DFT results

1. Ag2GeO3 (silver metagermanate) (Pmmn, #59): r²SCAN volume per atom 13.7 A^3/atom
2. NiCu2 (Fm-3m): PBE volume per atom 13.9 A^3/atom
3. TaVNb2Se10 (Pm, #6): PBEsol volume per atom 26.7 A^3/atom
4. BiSeCl (Pnma): PBE+D3(BJ) volume per atom 27.4 A^3/atom